Q: What does r2SCAN on r2SCAN+rVV10 geometries give for 180° domain wall on (010) in ferroelectric orthorhombic Pca2_1 Hf₀.₅Zr₀.₅O₂ with Si substituted for Hf at the wall (tetragonal pattern kept, polar layers in register, cations ordered in planes alternating along c, -1% biaxial strain across the polar axis, charge 0, defect at (0, 0, 0) of the non-polar parent cell, one defect per 53 Å² of wall) (remark: not checked against measurements; the wall slides freely from some places; the wall is held partway through a step, so it depends on the defects' spacing)?
A: The binding energy to the wall (positive if they attract) is 0.925 eV.

Q: What does LDA on r2SCAN+rVV10 geometries give for 180° domain wall on (010) in ferroelectric orthorhombic Pca2_1 Hf₀.₅Zr₀.₅O₂ with La substituted for Hf at the wall (tetragonal pattern kept, polar layers in register, cations ordered in planes alternating along c, -1% biaxial strain across the polar axis, charge -1, defect at (0, 0, 0) of the non-polar parent cell, one defect per 53 Å² of wall) (remark: not checked against measurements; the wall slides freely from some places; the wall is held partway through a step, so it depends on the defects' spacing; uncorrected for its images' field, which can attract the wall)?
A: The binding energy to the wall (positive if they attract) is 0.507 eV.